DFT results

Zn3Cs2S4 (Ibam), Ga(Zn) (site 2 of 2), 1 in 12 | GGA-PBEsol | substitution energy 1.37 eV